First-principles data

| Formula | System | Method | Total spin population on the Pt atoms [electrons] | Total spin population on the S atoms [electrons] | Total spin population on the Si atoms [electrons] |
|---|---|---|---|---|---|
| elemental silicon | S–Pt complex (S_Si–Pt_Si), charge +1, spin 1/2, about C1 symmetry | HSE06 | 0.25 | 0.02 | 0.73 |